Calculated properties

Cu5P2 (Ibam), (110) surface, 10.2 Å film by PBEsol → DOS near EF (about ±0.2 eV) 0.371 states/eV per atom